Simulation summary

Calculations on ilmenite-type MgGeO₃ with DFT (PBEsol) yield a min. optical phonon freq. at Γ (imag. as negative) of 197.3 1/cm, a directionally averaged lattice thermal conductivity κ_L at 300 K of 15.33 W/mK, a κ_L (⊥ c, 300 K) of 16.45 W/mK, a κ_ph ∥ c at 300 K of 13.08 W/mK and a mean phonon thermal conductivity κ_ph at 300 K, excluding phonon-isotope scattering of 15.71 W/mK.
With PBEsol+SOC, we obtain for LaNiGe3 (Fmm2) an electronic density of states near the Fermi level (within about 0.4 eV) of 0.280 states/eV per atom.
With optB86b-vdW, we obtain for HfThCl₈ (I4̄m2) a calculated electronic band gap of 3.29 eV.
With HSE06+D3(BJ), we obtain for AsP₃O₄F₄ (P1) (remark: doubtful: it relaxed to a cell whose proportions differ from the given one's by over 8%) a calculated electronic band gap of 5.23 eV.
With DFT (LDA), we obtain for MgCd₂ZnTe₄ (Pmm2) a calculated electronic band gap of 0.91 eV.
With DFT (r2SCAN), we obtain for AgCd₂InSe₄ (I4̄2m) an orientationally averaged effective hole mass (harmonic average) of 0.220 mₑ.
With DFT (PBEsol), we obtain for Cs2ThAu2Se4 (C2/m) a calculated direct band gap of 1.338 eV.
With DFT (r2SCAN), we obtain for Sc₂Cu₃RhSi₄ (C222) a Cu–neighbour distance averaged over the 4 closest atoms of 2.357 Å.
Calculations on BaClBr (P4/nmm) with DD-r2SCANH yield a calculated electronic band gap of 7.34 eV.
With SevenNet-0 (machine-learned potential), we obtain for SrPd2SiSb (I4mm) an incompressibility of 82 GPa.
With r2SCAN+rVV10, we obtain for FeNiZn₂ (P4/mmm) a net magnetization of 0.63 Bohr magnetons per atom.
With AM05, we obtain for LuO₃ (Cmcm) an electronic density of states near the Fermi level (within about 0.2 eV) of 1.101 states/eV per atom.
Calculations on Ti₂SiC (P4/mmm) (+1% strain applied along the [100] axis) with DFT (PBEsol) yield a min. optical phonon freq. at Γ (imag. as negative) of 26.84 1/cm.
With DFT (r2SCAN), we obtain for Gd₃RbNa₂S₆ (C2/m) an E_f of -2.09 eV per atom.
Calculations on Ce₃SnO₈ (Pm3̄m) with DFT (PBEsol) yield an orientationally averaged effective hole mass (harmonic average) of 2.428 mₑ and a Γ-point frequency of the computational cell's topmost phonon branch of 584.0 1/cm.
With rigid-ion Morse (force field), we obtain for Zr₂GeTiO₈ (I4̄) a cell volume per atom of 10.7 Å3/atom.